DFT results

Task: estimate the HSE06-D3(BJ) on r2SCAN+rVV10 geometries result for a single Cl₂ molecule on suspended graphene with one H-terminated nanopore (one six-atom ring missing, one H on each of 6 rim atoms) (remark: r2SCAN+rVV10 missed its lab check on the few such cases measured; Cl comes free of the sheet; one such state, which may not be the lowest).
Answer: energy relative to the free gas (dissociated) -0.42 eV

Q: What does r2SCAN+rVV10 give for one H2S molecule on free-standing monolayer h-BN with a four-atom hole (one N and its three neighbours) whose 6 rim atoms are replaced by O (remark: r2SCAN+rVV10 missed its lab check on the few such cases measured)?
A: The potential energy at the permeation saddle point relative to infinite gas–sheet separation is 2.22 eV, the Ead at the equilibrium physisorption distance (negative means bound) is -0.340 eV and the through-plane migration barrier (physisorbed state → TS) is 2.55 eV.